Calculated properties

ωB97M-V//ωB97X-D3(BJ) run on gaseous MoMe3, name: trimethylmolybdenum (remark: not checked against measurements; a ground state's spin is unsure) finished: adiabatic electron affinity (EA_a) = 0.36 eV, vertical photodetachment energy of the anion = 1.23 eV
harmonic transition-state theory on optB88-vdW//rev-vdW-DF2 run on reaction tmeda* + O* → CH3N(CH3)CH2CHN(CH3)CH3* + OH* on Ni(111), tmeda: tetramethylethylenediamine (remark: the same calculation in rev-vdW-DF2 missed its lab check on barriers) finished: base-10 logarithm of the per-site forward rate constant in s⁻¹ at 200 °C and unit coverages = -1.3, base-10 logarithm of the per-site forward rate constant in s⁻¹ at 300 °C and unit coverages = 1.2, base-10 logarithm of the per-site forward rate constant in s⁻¹ at 400 °C and unit coverages = 2.9, log10 of the backward rate constant in site⁻¹ s⁻¹ at 300 °C and unit coverages = 1.1
r2SCAN+rVV10 run on clean amorphous HfO2, MoO2Cl2 adsorbed on a full inhibitor layer of (dimethylamino)trimethylsilane (bound by SiMe3(NMe2) → SiC3H9* + C2H6N*; 0.8 per nm²), simulation cell cross-section 1.19 nm² (remark: not checked against measurements; includes a rearrangement of the surface; one patch of a glass that a learned potential made) finished: molecular adsorption energy (negative if bound) = -1.62 eV
DFT (r2SCAN) run on melt-quenched amorphous InGaZnO4 (quench rate 270 K/ps), O atom (bonded to 2 Ga and 1 Zn; 3.08 Å from the defect) at an O vacancy holding two H (charge 0; as two H on metals; the missing O was bonded to 3 Zn; nearest metals Zn at 1.6 Å, Zn at 2.1 Å, Zn at 2.3 Å, Zn at 3.1 Å and In at 3.7 Å) (remark: not checked against measurements; a learned potential made the glass; with the core hole its sign may differ) finished: O 1s XPS binding energy shift (initial-state approximation) referenced to the mean of all O sites in the defect-free film = -0.08 eV, ΔE_B(O 1s, initial state) with respect to the same site in the defect-free cell = 0.04 eV
ωB97M-V//PBE0-D3(BJ) run on the gas-phase reaction HfMe4 + NH3 → HfMe3(NH2) + CH4 (remark: not checked against measurements) finished: 298 K reaction enthalpy = -116.9 kJ mol⁻¹, Gibbs free energy change of the reaction at 298 K and 1 bar = -119 kJ mol⁻¹, Gibbs free energy change of the reaction at 500 K and 1 bar = -121 kJ mol⁻¹, Gibbs free energy change of the reaction at 700 K and 1 bar = -122 kJ mol⁻¹
PBEsol ΔSCF on r2SCAN+rVV10 geometries run on amorphous Al2O3 with a surface OH density of 7.2 nm⁻², C atom (in a molecule with no bond to the surface; bonded to 3 F and C) of intact adsorbed CF3COOH, θ = 0.90 nm⁻² (remark: its lab check passed, but had no case like this; one small patch, and a learned potential made the glass; the surface is metastable, as it has a lower form; at best metastable, as a reacted form is lower) finished: carbon 1s ionisation energy referred to the adsorbate-free surface's vacuum level after calibration against a single measured line = 297.70 eV
transition-state theory on optB88-vdW//r2SCAN+rVV10 run on bare molybdenum(110), reaction MoO2Cl2 → MoO2Cl* + Cl* at a full inhibitor layer of trichloro(propyl)silane (bound by Si(nPr)Cl3 → SiC3H7* + 3 Cl*; 2.0 per nm²), 10 Pa gas pressure, 1.54 nm² cell (remark: not checked against measurements; from a constrained structure, not a true saddle; the inhibitors move aside, over an unknown barrier; the product can fall back, so it assumes a further step that takes 1 s; the top may be a constrained point on the way into the layer; with estimated vibrations) finished: log10 of the site-normalised net rate (s⁻¹) at 250 °C, parallel reactions not considered = -3.4, log10 of the site-normalised net rate (s⁻¹) at 400 °C, parallel reactions not considered = -5.8, log10 of the site-normalised net rate (s⁻¹) at 550 °C, parallel reactions not considered = -7.3
DFT (r2SCAN) run on Al substituting for Si at the coincidence interface of C54 TiSi2(001) with Ru(0001), one solute atom per 0.79 nm², matched at 1:3 surface cells, rotated by 29.9°, Ru strained by 2% and 1.4%, with a the shortest axis and c the longest (remark: not checked against measurements; an idealized interface, with no sites tried inside the Ru) finished: solute segregation energy to the energetically preferred site from a substitutional site in bulk TiSi2 (negative if bound) = -0.27 eV
LDA on r2SCAN+rVV10 geometries run on orthorhombic (Pca2_1) Hf0.5Zr0.5O2(001) ferroelectric capacitor with Rh(110) electrodes at zero bias, 8 cation planes thick, ordered alloy, fcc Rh strained to fit the film, abrupt single-domain model, polarization counted from cubic fluorite, polarized from bottom to top, with one O moved from the film's outermost layer into the electrode at the bottom interface, one per 79 Å², neutral cell (remark: not checked against measurements; the moved atom left the layer that it was put in; an unfinished lab check has two electrodes in the wrong order) finished: energy with that O displaced into the electrode, relative to leaving it in place = 2.20 eV
DFT (r2SCAN) run on amorphous multicomponent oxide with In, Ga and Zn cations in a mole ratio of 4:2:3, Zn atom (neighbours O at 1.94, 1.96, 1.97 and 1.99 Å; nearest metal In at 3.07 Å; 2.01 Å from the defect) at an O vacancy (charge +2; the missing O was bonded to 1 Ga and 2 Zn; nearest metals Zn at 2.0 Å, Ga at 2.1 Å, Zn at 2.3 Å, In at 3.5 Å and Ga at 3.6 Å) (remark: such values missed their lab check; a learned potential made the glass) finished: ⁶⁷Zn quadrupole coupling C_Q (eQV_zz/h) = 17.4 MHz, EFG asymmetry parameter η = 0.40
DFT (r2SCAN) run on titanium aluminide (TiAl) (space group No. 123), mode I cleavage on (001), L10, fracture between atomic planes spaced 2.03 Å apart, exposing Ti on one face and Al on the other (remark: r2SCAN probably overstates the clean faces' magnetism) finished: traction at a rigid opening displacement of 0.15 Å = 9.66 GPa, traction at a rigid opening displacement of 0.3 Å = 16.3 GPa, traction at a rigid opening displacement of 0.45 Å = 20.9 GPa, traction at a rigid opening displacement of 0.6 Å = 23.8 GPa, traction at a rigid opening displacement of 0.8 Å = 25.1 GPa, traction at a rigid opening displacement of 1.05 Å = 23.8 GPa
RPBE//r2SCAN+rVV10 run on bare platinum(111), tricarbonyl(cycloheptatriene)molybdenum adsorbed, simulation cell cross-section 1.07 nm² (remark: not checked against measurements; a lower, reacted state exists; crowded by its periodic images; its electronic state is in doubt; the adsorbed molecule has a nearly broken bond) finished: molecular adsorption energy (negative if bound) = -0.64 eV
r2SCAN+rVV10 run on ZrCp(NMe2)3 adsorbed on 4H-SiC(0001), with one H on each top Si atom, molecular adsorption, coverage 1.02 nm⁻² (remark: not checked against measurements) finished: adsorption energy (negative if bound) = -0.61 eV
r2SCAN+SOC run on Zr5Sn4 (space group No. 193), r2SCAN-optimized geometry finished: areal ballistic conductance for transport normal to the (0001) plane = 0.395 ×10¹⁵ S/m², areal ballistic conductance for transport normal to the (10-10) plane = 0.242 ×10¹⁵ S/m², areal ballistic conductance for transport normal to the (11-20) plane = 0.245 ×10¹⁵ S/m², areal ballistic conductance for transport normal to the (10-11) plane = 0.361 ×10¹⁵ S/m²
DFT (r2SCAN) run on cubic boron nitride, Ge(B) defect finished: unpaired electron number in the q = +1 state = 0.0, unpaired electron number in the q = 0 state = 1
rev-vdW-DF2 run on Pd-for-Mo substitution in a freestanding 2H-phase MoTe2 monolayer finished: equilibrium charge state at midgap = 0.00 e
rev-vdW-DF2 run on elementary step CH2C(O)CHNCH* + * → CH2C(O)CHNC* + H* on Cu(111) finished: length of the breaking C-H bond in the transition state = 1.60 Å, magnitude of the imaginary frequency at the transition state in the rigid-slab approximation = 942 cm⁻¹, Bader charge on the adsorbate in the transition state (net) = -1.13 e, E_ZPE(TS) − E_ZPE(IS) = -0.18 eV
hybrid DFT (HSE06) run on H interstitial in amorphous In-Ga-Zn-O (In:Ga:Zn = 10:1:1), average over samples (remark: a learned potential made the glass; not checked against measurements; the RPA puts such levels lower in energy) finished: energy below the CB edge at which the formation energies of the most stable +1 site and the most stable -1 site cross (hydride only for charge -1) = -1.27 eV
r2SCAN on PBEsol geometries run on IrAl (space group Pm-3m), randomly placed Al vacancies, 2.8 per 100 lattice sites, or 6% of the Al sites finished: DOS at E_F = 0.091 states/(eV atom)
r2SCAN-D4//ωB97X-D3(BJ) run on I atom loss from gaseous GaH2I to form GaH2 (remark: not checked against measurements) finished: bond dissociation energy (BDE) at 0 K = 3.27 eV
r2SCAN with HSE06 band edges run on sphalerite zinc selenide, Si(Se) defect (remark: may be too deep; a charge may not be stable) finished: zero-phonon line for electron capture in charge state +1 = 1.93 eV, lattice reorganization energy λ (e⁻ capture, initial q = +1) = 0.72 eV, average phonon energy for electron capture in charge state +1 = 16 meV, lower limit on the Huang–Rhys factor for electron capture by a center of charge +1 = 45.2, classical CC-diagram barrier to nonradiative electron trapping by a defect of charge +1 = 0.51 eV, spectral width of the emission at T = 300 K (e⁻ capture, initial q = +1) = 0.46 eV
r2SCAN on r2SCAN+rVV10 geometries run on free-standing Hf0.5Zr0.5O2 slab (parent phase: tetragonal P42/nmc, orientation: (001), cation layers: 2), indices w.r.t. 3.6×3.6×5.2 Å cell, alt. Hf/Zr planes, clean, symmetry locked (remark: not checked against measurements; keeps its phase only while its symmetry is held) finished: surface energy per unit area (mean of both faces) = 1.3 J m-2, energy difference E − E_m (m: bulk monoclinic P21/c phase) = 1168.2 meV per cation, vacuum-level difference ΔE_vac between the two sides (absolute value) = 0.00 eV
scalar-relativistic ωB97M-V run on neutral Ge atom interacting with a neutral Nb atom in vacuum, state: lowest found, energy reference: free atoms (remark: not checked against measurements) finished: two-body interaction energy at 2.2 Å separation = -1.807 eV
LC-ωPBE-D3(BJ)/SMD//B3LYP-D4 run on aqueous cleavage of the Si-Si bond of Si(OSiH3)(SiH3)(OH)-SiH3 (a cluster model of silicon with oxygen) by F⁻, 3 added explicit waters, c(etchant) = 1 mol/L, along the associative path (remark: this method missed its lab check) finished: effective activation Gibbs energy at 25 °C (maximum rise above the lowest preceding minimum, reactants included) = 64.8 kJ mol⁻¹, log₁₀(k_TST/s⁻¹) per bond (25 °C, [etchant] = 1 M) = 1.4